Calculated properties

Q: What does RPBE ΔSCF on r2SCAN+rVV10 geometries give for a surface W atom (bonded to 10 W, and to C of the adsorbate; level with the adsorbate-free surface's top heavy atom) beside the adsorbed product of the step AlMe2(OiPr) → AlMe(OiPr)* + Me* on pristine tungsten (110) substrate (θ = 0.88 nm⁻²) (remark: its lab check passed, but had no case like this; the product may have lower forms)?
A: The W 4f7/2 BE (vs. E$_{F}$, one-point calibration to experiment) is 31.17 eV and the W 4f7/2 binding energy shift relative to the substrate peak is -0.22 eV.